DFT results

monoclinic B3ON2H (Cm) / r²SCAN+rVV10 / calculated bandgap 5.02 eV
orthorhombic W5Mo (Cmmm), (100) facet / r²SCAN+rVV10 / surface energy per unit area 3.84 J m-2
orthorhombic Rb2Tl2PdSn2Te9 (Fmmm) / r²SCAN+rVV10 / E_f -0.49 eV atom⁻¹
HgBe4I10 (P1), temperature: 300 / HSE06 / BTE-calculated κ_latt in the direction of easiest heat flow at room temperature (DFT-HSE06) 0.33 W/m·K / mean phonon thermal conductivity κ_ph at room temperature for isotopically pure material (Boltzmann transport, HSE06) 0.27 W/m·K / relative contribution of four-phonon processes to the scattering of heat-carrying modes at room temperature, from the Boltzmann transport equation with HSE06 32.0 % / phonon MFP at 50% of cumulative κ_L at room temperature from the HSE06 Boltzmann transport equation 21.8 nm / lattice thermal conductivity κ_a at room temperature (Boltzmann transport, HSE06 hybrid functional) 0.22 W/m·K / lattice thermal conductivity along the b axis at room temperature from the Boltzmann transport equation with HSE06 0.25 W/m·K
Ge2Si2IBr (P3m1), (0001) surface / r²SCAN+rVV10 / surface energy per unit area 0.13 J m-2
trigonal LiAlGeSi6As2 (P3m1) / r2SCAN / G 38 GPa / elastic modulus 94 GPa
Hf3Ta2C5 (Immm) / r2SCAN / incompressibility 284 GPa
orthorhombic HfRuP (Pnma) / r2SCAN / E_f -1.17 eV atom⁻¹